Simulation summary

Calculations on molybdenum-site iron in wolframite-type nickel molybdate in P2/c, monoclinic (1 in 4) with HISS (remark: not the ground state) yield a calculated HOMO-LUMO energy gap ΔE_HL of 1.214 eV, a total spin moment m_s of the cell of 10 μB and a maximum site-projected spin moment of 2.981 μB.
Calculations on Ga substituting for Zn (next to 6 Ag and 2 Au) in AuAg5Zn6 in Cmmm (1 in 18) with r2SCAN+SOC yield a N(E) within ~0.4 eV of E_F of 0.231 states/eV per atom.
Calculations on the (110) surface of La3Zn2 in I4/mmm (7.9 Å film) with vdW-DF3-opt2 yield a surface energy σ of 0.91 J m-2.
With HSE06, we obtain for an IrCu3(11-20) slab in R-3m, rhombohedral (5.2 Å film) a WF of 4.53 eV.
Calculations on the (001) surface of ScBN2 in C2/m (4.9 Å film) with rev-vdW-DF2 (remark: doubtful: it includes the strain energy of another functional's geometry) yield a surface energy σ of 0.71 J m-2.
Calculations on neutral scandium on the germanium site in YScGe2O7 in C2, monoclinic (33-atom cell) with DD-RSH-CAM yield a calculated HOMO-LUMO energy gap ΔE_HL of 4.560 eV, a total spin moment m_s of the cell of 1 μB and a maximum site-projected spin moment of 0.813 μB.
With HSE12, we obtain for AlGa3Se2S2Te2 in P1, triclinic (remark: doubtful: it includes the strain energy of another functional's geometry) a mixing enthalpy with respect to Cc Ga2SeSTe and Cc Al2SeSTe of -3.242 meV per atom.
Calculations on a CdZn3Se2Te2(11-20) slab in R3m, rhombohedral (6.3 Å film) with r2SCAN+D4 yield a VBM depth below vacuum of 5.67 eV.
Calculations on ordered Zr0.5Ti0.5O2 in I4_1md, tetragonal with r2SCAN yield an enthalpy of formation of -3.48 eV/atom. In the lab, Zr0.5Ti0.5O2 (Pbcn) shows a formation enthalpy of -3.4964 eV/atom (298 K).
Calculations on gallium-site rhenium in MnGaGe in P4/nmm, tetragonal (1 in 8) with PBEsol+DMFT yield a largest long-lived d-shell local moment in the paramagnetic state of 2.769 μB and a maximum short-time (τ = 0) d-shell moment of 3.124 μB.
With PBEsol, we obtain for aluminum-site cobalt (site 5 of 7) in WAl4 in P1, triclinic (1 in 24) a N(E) within ~0.4 eV of E_F of 0.427 states/eV per atom.
Calculations on Y4SeS4 in P-1, triclinic with BEEF-vdW yield a N(E) within ~0.4 eV of E_F of 0.371 states/eV per atom.
Calculations on neutral gold on the magnesium site (11-fold site) in Mg4Au2Zn in R-3m, rhombohedral (28-atom cell) with r2SCAN yield a N(E) within ~0.4 eV of E_F of 0.296 states/eV per atom.
With v2-sregTM, we obtain for a Co3Cu2Al8(110) slab in Cmmm, orthorhombic (19.6 Å film) a WF of 4.30 eV.
Calculations on a MoMnAs(110) slab in F-43m, cubic (11.9 Å film) with r2SCAN (remark: doubtful) yield a maximum site-projected spin moment of 3.144 μB.
Calculations on a (100)-oriented surface of strontium titanate (SrTiO3) in P2_1/m, monoclinic (21.5 Å film) with PBEsol yield a surface energy σ of 0.91 J m-2.